SiCl₃N(CH₃)₂_ads → SiCl₂N(CH₃)₂_ads + Cl_ads on silicon-terminated TaSi₂(101̄2) by rev-vdW-DF2 (remark: this method missed its lab check) -> intrinsic activation energy of the surface step, from the adsorbed reactant 0.57 eV, E_a,app (from the gas-phase reactant) -0.17 eV
the reaction cyclo[CCHCHCHCH]* → cyclo[CCCHCHCH]* + H* on Al-terminated RuAl(100) by r2SCAN+rVV10//rev-vdW-DF2 (remark: the same calculation in rev-vdW-DF2 missed its lab check) -> intrinsic activation energy of the surface step, from the adsorbed reactant 1.61 eV
COH(a) → OH(a) + C(a) on Rh(111) precovered with 6.0 × 10¹⁴ O atoms/cm², in-plane cell area 1.01 nm² by optB88-vdW//rev-vdW-DF2 (remark: the same calculation in rev-vdW-DF2 missed its lab check on clean surfaces' barriers) -> intrinsic activation energy of the surface step, from the adsorbed reactant 1.94 eV, reverse reaction barrier with respect to separately adsorbed products 0.80 eV, ΔE_a,app (covered − clean), with gas-phase reference states 0.41 eV
the reaction RuCp(CO)* → Ru(Cp)* + CO* on Ru(10-15) by optB88-vdW//rev-vdW-DF2 (remark: the same calculation in rev-vdW-DF2 missed its lab check) -> intrinsic activation energy of the surface step, from the adsorbed reactant 0.28 eV